Computed values

| Formula | Symmetry | Case | Method | Remark | Result |
|---|---|---|---|---|---|
| tetragonal P42/nmc phase of Hf0.5Zr0.5O2 with La on 6.25% of the cation sublattice, 1.56% of O sites vacant for charge compensation and a further 1.56% vacant without compensation | - | cell and ions relaxed to zero stress, single Hf15Zr15La2O62 SQS cell | r2SCAN | not checked against measurements; the tetragonal cell is distorted, and is tetragonal only on average | shortest cell edge in the pseudocubic setting 5.113 Å; intermediate axis length of the pseudocubic unit cell 5.128 Å; length of the longest pseudocubic cell edge 5.223 Å |
| rutile cell of 8 TiO2 formula units in which silicon replaces 1 of the titanium atoms | - | (110) layer locked in plane to the SnO2 lattice, P1 space group, parent rutile cell with b ≥ a | LDA | the same calculation in r2SCAN+rVV10 missed its lab check; for one orientation of the dopants; the cell is polar, so this may be a frozen ferroelectric's response; r2SCAN+rVV10 missed a lab check of how strain shifts anatase's soft mode; undoped rutile TiO2 comes out much too soft | soft-mode frequency ωs in the a direction 84 cm-1; soft-mode frequency along the b axis 95 cm-1; soft-mode frequency along the c axis 84 cm-1; soft-mode share of the a-axis lattice permittivity 0.13; relative contribution of the soft mode to the lattice dielectric constant along b 0.15; ratio of the soft-mode dielectric strength to the ionic permittivity along c 0.19 |
| ZnTe | - | Zr at the Zn position (ZrZn) | HSE06 | spin-orbit coupling matters here, and is left out; less sure for a partly filled d or f shell | trap level Et − Ev (+2/+1) 0.61 eV; trap depth Ec − Et (+2/+1) 1.71 eV; trap level Et − Ev (+1/0) 1.37 eV; trap depth Ec − Et (+1/0) 0.96 eV; trap level Et − Ev (0/-1) 2.04 eV; trap depth Ec − Et (0/-1) 0.28 eV |
| W(110) with a terrace O density of 8.0 per nm² | - | etch step *WO + *O → WO2(g) (the W is an adatom, and takes O from the terrace), A = 1.13 nm² per surface cell | r2SCAN+rVV10 | - | r(W-O) at the TS, bond formed 2.94 Å; W-O interatomic distance at the saddle point, shorter of two bonds the reaction breaks 2.01 Å; W-O interatomic distance at the saddle point, longer of two bonds the reaction breaks 2.12 Å; lower bound on the magnitude of the transition-state imaginary frequency 41 cm-1 |
| gas-phase reaction BiH3 + NH3 → BiH2(NH2) + H2 | - | - | ωB97M(2)//PBE0-D3(BJ) | not checked against measurements | molar enthalpy of reaction, Δ_rH_m, at 298 K 44.1 kJ/mol |
| MoOBr4 on Si-terminated tetragonal MoSi2(112) | - | - | r2SCAN+rVV10//rev-vdW-DF2 | the same calculation in rev-vdW-DF2 missed its lab check on binding energies; the surface itself rearranges; some starts fell apart, so it may be short-lived | harmonic free energy of adsorption at 10 Pa and 200 °C -2.60 eV; harmonic free energy of adsorption at 10 Pa and 300 °C -2.32 eV; harmonic free energy of adsorption at 10 Pa and 400 °C -2.05 eV |
| monoclinic HfO2 | P2_1/c | As at the O position (AsO), charge state +2, total spin 1/2, O site with CN = 3 (avg. O–Hf 2.08 Å), point group ≈ C1 | DD-PBE0 on HSE06 geometries | this charge is never the stable one | integrated spin density summed over all As sites 0.51 electrons; integrated spin density summed over all Hf sites 0.16 electrons; integrated spin density summed over all O sites 0.33 electrons |
| InGaZnO4 | P2/m | missing In atom adjacent to a Ga-on-Zn antisite defect (VIn–GaZn), Ga and Zn ordered in rows, charge -1, spin 1/2, on the In site with 6 O at a mean 2.19 Å, about Cs symmetry, nucleus: Zn with 5 O at 1.96 to 2.22 Å, 2.02 Å from the atom with the most spin | PBEsol on HSE06 geometries | the isotropic part lacks core polarization | ⁶⁷Zn isotropic hyperfine interaction A_iso -23.4 MHz; axial hyperfine parameter b(⁶⁷Zn) (where A∥ = a + 2b) 5.94 MHz |
| clean Mo(110) vs. a-Si3N4 bearing 4.3 NH2/nm² and 4.3 NH/nm² | - | initial uptake of bis(tert-butylimido)bis(dimethylamido)molybdenum after the inhibitor 3-hexyne (100 Pa; a full layer wherever it stays), at 10 Pa precursor | transition-state theory on r2SCAN+rVV10 (no better than guessing on published processes) | this method missed its lab check on sticking probabilities; first steps on ideal surfaces, not a film's selectivity; one patch of a glass that a learned potential made; the slab has a lower form; this approach missed its lab check on selectivity; uptake on Mo(110) is rough | log10 of the uptake selectivity for Mo(110) over Si3N4 (ratio of rates) at 150 °C -43.5; log10 of the uptake selectivity for Mo(110) over Si3N4 (ratio of rates) at 250 °C -35.6; log10 of the uptake selectivity for Mo(110) over Si3N4 (ratio of rates) at 350 °C -30.2 |
| polar Pca2₁ phase of Hf0.5Zr0.5O2 with 6.25 cat.% Ga and compensating vacancies on 1.56% of O sites | - | on a (001) polar-phase template at -3% epitaxial strain, in its own energetically favored orientation, one Hf15Zr15Ga2O63 quasirandom configuration | r2SCAN+rVV10 | - | cell volume normalized per cation site 32.87 Å³; average biaxial film stress σf (compressive negative) -5.0 GPa |
| gaseous SeF2 | - | name: selenium difluoride | ωB97M-V//ωB97X-D3(BJ) | - | cation relaxation energy (E_relaxed − E_neutral geometry) -0.18 eV; energy change of the anion on relaxation from the neutral geometry -1.77 eV |
| gaseous GeHEt3 | - | name: triethylgermane | binary-encounter-Bethe (BEB) theory on Hartree-Fock orbitals with an ωB97M-V threshold | not checked against measurements | total electron ionization cross section at 70 eV 20.7 Å²; total electron ionization cross section at 100 eV 19.9 Å²; total electron ionization cross section at 200 eV 15.5 Å²; total electron ionization cross section at 500 eV 8.93 Å²; total electron ionization cross section at 1000 eV 5.37 Å² |